Simulation summary

Within DFT (r2SCAN), Ag4CuI4Br (space group I-4) is found to have a high-frequency dielectric constant ε∞ of 4.86.